Computed values

| formula | space group | theory | remark | result |
|---|---|---|---|---|
| monoclinic RbTaO3 | C2/m | r²SCAN | has imaginary modes | most imaginary phonon frequency -15 cm^-1; largest phonon frequency in the Brillouin zone 903 cm^-1; highest Γ-point LO phonon wavenumber 881 cm^-1 |
| BaGa(PO4)2 | C2/m | r²SCAN | has imaginary modes | most imaginary phonon frequency -55 cm^-1 |
| Mn2RhS6 | C2/m | r2SCAN+rVV10 | has imaginary modes | most imaginary phonon frequency -111 cm^-1; largest phonon frequency in the Brillouin zone 368 cm^-1 |
| O6 Pb3 Ti1 | No. 36 | r2SCAN+rVV10 | has imaginary modes | most imaginary phonon frequency -69 cm^-1; largest phonon frequency in the Brillouin zone 827 cm^-1; highest Γ-point LO phonon wavenumber 827 cm^-1 |
| Bi4 N3 P1 Sr12 | No. 229 | r2SCAN+rVV10 | has imaginary modes | most imaginary phonon frequency -18 cm^-1; largest phonon frequency in the Brillouin zone 439 cm^-1; highest Γ-point LO phonon wavenumber 430 cm^-1 |
| Pb1 Te1 | No. 194 | r2SCAN+rVV10 | has imaginary modes | most imaginary phonon frequency -57 cm^-1; largest phonon frequency in the Brillouin zone 123 cm^-1 |
| Ca2 O5 W1 | No. 62 | r²SCAN | has imaginary modes | most imaginary phonon frequency -145 cm^-1; largest phonon frequency in the Brillouin zone 904 cm^-1; highest Γ-point LO phonon wavenumber 904 cm^-1 |
| CaTi2F10 | C2 | r²SCAN | has imaginary modes | most imaginary phonon frequency -21 cm^-1; largest phonon frequency in the Brillouin zone 796 cm^-1; highest Γ-point LO phonon wavenumber 796 cm^-1 |
| Ba1 Se4 Sn2 Sr1 | No. 10 | r2SCAN+rVV10 | has imaginary modes | most imaginary phonon frequency -38 cm^-1; largest phonon frequency in the Brillouin zone 183 cm^-1; highest Γ-point LO phonon wavenumber 183 cm^-1 |
| F6 Na1 P1 | No. 225 | r²SCAN | has imaginary modes | most imaginary phonon frequency -40 cm^-1; largest phonon frequency in the Brillouin zone 918 cm^-1; highest Γ-point LO phonon wavenumber 918 cm^-1 |
| Ge1 In4 S3 | No. 59 | r2SCAN+rVV10 | has imaginary modes | most imaginary phonon frequency -16 cm^-1; largest phonon frequency in the Brillouin zone 280 cm^-1 |
| CsZn2HP2O8 | Cmce | r²SCAN | has imaginary modes | most imaginary phonon frequency -471 cm^-1; largest phonon frequency in the Brillouin zone 1492 cm^-1; highest Γ-point LO phonon wavenumber 1492 cm^-1 |